Calculated properties

Q: What does DFT (PBEsol) give for delafossite YCuO2 in R-3m, No. 166?
A: The theoretical electronic band gap is 2.62 eV.
Experiment gives YCuO2 (phase not stated) an optical gap of 3.5 eV.

Task: estimate the DFT (PBEsol) result for Y2SeOF2 in P4mm, No. 99 (remark: doubtful).
Answer: one-third of the trace of the high-frequency dielectric tensor 5.497 and static refractive index n(0) averaged over directions 2.345

Q: What does MS2 give for famatinite InGa3As4?
A: The theoretical electronic band gap is 0.50 eV.
In the lab, In0.25Ga0.75As (alloy, F-43m) shows a band gap of 1.18 eV (film, strained on GaAs, optical measurement).

Q: What does PBEsol+SOC give for Fe2CoPtNi2 in P4mm, No. 99 (-1.6% equibiaxial strain in (110))?
A: The electronic DOS in a window of about ±0.2 eV centered on the Fermi energy is 1.048 states/eV per atom, the largest atomic spin magnetic moment is 2.702 Bohr magnetons and the largest orbital moment magnitude on any atom is 0.074 Bohr magnetons.

Task: estimate the PET-OMat-S (machine-learned potential) result for MgFeF6 in R-3, No. 148 (+0.8% equibiaxial strain in (0001)).
Answer: frequency of the lowest Γ-point optical mode (negative values denote imaginary frequencies) 100.7 1/cm

Task: estimate the evGW@r2SCAN result for Li2PbGeSe3S in Cm, No. 8 (remark: doubtful: the result may have an error that comes from the set-up or the analysis).
Answer: theoretical electronic band gap 2.60 eV

Q: What does HSE06+D3(BJ) give for LaH2I in R-3m (+1.5% shear strain between [11-20] and [1-100])?
A: The theoretical direct gap Eg,dir is 3.424 eV, the energy difference ΔE with respect to the unstrained lattice is 0.565 meV/atom and the tangential stress is 0.617 GPa.

Task: estimate the PBEsol+D3(BJ) result for SrAgSi3 in I4mm, No. 107 (+1.2% equibiaxial strain in (110)).
Answer: theoretical electronic band gap 0.00 eV

Task: estimate the optB86b-vdW result for Sr2MnO3 in Immm, No. 71.
Answer: magnetization M 0.56 μB per atom

Task: estimate the DFT (PBEsol) result for Ba2TiFeO6 in Fm-3m, No. 225 (remark: doubtful).
Answer: volume 11.9 Å3/atom

Task: estimate the hybrid DFT (HSE06) result for Hf3TiRh4Sb4 in P-43m, No. 215.
Answer: ΔHf -1.17 eV per atom

Q: What does PET-MAD-S 1.6 (machine-learned potential) give for MgCu2SiSeTe3 in Cm, No. 8 (+0.75% equibiaxial strain in (001))?
A: The volume is 26.4 Å3/atom.